Compound & Case & Theory & Remark & Result \\
\hline
amorphous In-Ga-Zn-O (In:Ga:Zn = 1:4:1) & O atom (bonded to 1 In and 2 Ga; 3.93 Å from the defect) at an O vacancy holding one H (charge -1; as H on metal; the missing O was bonded to 1 In and 2 Ga; nearest metals In at 1.8 Å, Ga at 1.8 Å, Ga at 2.4 Å, Ga at 3.2 Å and Ga at 3.3 Å) & LAK on r²SCAN geometries & such values missed their lab check; a learned potential made the glass; metals trap two of the electrons, and in HSE06 such forms are almost never as stable as charge +1 & ¹⁷O quadrupole coupling constant (C_Q) 5.85 MHz \\
wurtzite ZnO with Sn on 2.08% of the cation sites and compensating vacancies on 2.08% of the cation sites & stress-free, one quasi-random Zn46SnO48 cell, uniform polarization reversal through the layered hexagonal structure & HSE06 on r²SCAN+rVV10 geometries & not checked against measurements & polarization reversal barrier 97.3 meV per formula unit \\
MoF* dissociation to Mo* + F* on Si-precovered (14.8 nm⁻²) Si-terminated Mo$_3$Si(110) & 1.35 nm² cell & harmonic transition-state theory on r²SCAN+rVV10//rev-vdW-DF2 & the same calculation in rev-vdW-DF2 missed its lab check on clean surfaces' barriers; the surface itself rearranges; the layer has a lower arrangement that the search missed; the barrier may be too high, as the path starts above the reactants' lowest state; the saddle has no imaginary mode on a rigid slab; a lower path, on which other bonds change too, may exist & log10 of the rate constant of the forward reaction in s⁻¹ at 200 °C 2.6; log10 of the rate constant of the forward reaction in s⁻¹ at 300 °C 4.3; log10 of the rate constant of the forward reaction in s⁻¹ at 400 °C 5.5 \\
β-Si$_3$N$_4$(0001) with 6.0 NH$_2$/nm² and 6.0 NH/nm² & band of the rock of CH3 bonded to N (the highest in wavenumber of 3 such; 2 modes per cell) at the reacting site after the step N-H* + HfCp(NMe2)3 → N-Hf(C5H5)(NMe2)2* + HNMe2, 1.5 nm² cell & DFT (PBEsol) & not checked against measurements; the product may have lower forms; rough, from few k-points & per-cell infrared absorption intensity summed over x and y in the surface plane 84 km/mol \\
tetragonal P42/nmc ZrO$_2$ with Ca substituting 6.25% of the cation sites and charge-compensating vacancies on 3.12% of the O sites & clamped to the polar phase's (001) plane at 0% biaxial strain, in its own lowest orientation, one quasi-random Zr30Ca2O62 cell & DFT (r2SCAN) & the same calculation in r2SCAN+rVV10 missed its lab check; the polar phase is strongly distorted; the tetragonal cell is distorted, and is tetragonal only on average & energy difference from the polar Pca2_1 film, E − E$_{film}$(Pca2_1) -4.0 meV per formula unit \\
the reaction (CH3)2NNH2* → CH3N(CH2)NH2* + H* on Ni(111) & - & r²SCAN+rVV10//rev-vdW-DF2 & not checked against measurements & reaction energy E$_{rxn}$, non-interacting separate adsorbates -0.17 eV \\
InGaAs$_2$ & Ga primary knock-on atom (PKA), CuAu-ordered zinc blende structure, bonded to 4 As, 144-atom cell at 0 K, kicked along [-0.41 -1 -0.02], 41° from pointing at a bonded neighbour, on a line that passes 1.3 Å from the As atom 4.7 Å ahead, one trajectory after a recoil of 24.8 eV & r²SCAN molecular dynamics & - & PKA kinetic energy at t = 58.98 fs 1.44 eV; PKA kinetic energy at t = 88.17 fs 1.25 eV; PKA kinetic energy at t = 131.69 fs 0.02 eV; PKA kinetic energy at t = 199.23 fs 0.23 eV; PKA kinetic energy at t = 292.18 fs 0.35 eV; PKA kinetic energy at t = 438.83 fs 0.35 eV \\
Si$_{0.5}$Ge$_{0.5}$(100)-2×1 with one H saturating the dangling bond of each dimer atom & etch step (*Ge)2(*SiH)Ge• + CHF3(g) → (*Ge)2(*SiH)GeF + CHF2(g) (the dangling bond taking F from CHF3), 1.22 nm² cell & HSE06-D3(BJ)//r²SCAN+rVV10 & its k-points omit Γ, so the gap may be too wide; one random arrangement of the alloy & calculated initial thin-slab band gap including surface states 1.24 eV; slab HOMO energy vs. vacuum before the reaction step -5.15 eV; E$_{LUMO}$ − E$_{vac}$ of the slab before reaction -3.92 eV; calculated electronic gap of the thin slab model at the TS geometry, counting surface states 1.04 eV; calculated thin-slab band gap including surface states after the reaction step and removal of any gaseous product 2.04 eV; E$_{HOMO}$ of the reacted slab (E$_{vac}$ = 0, any gas product removed) -5.60 eV \\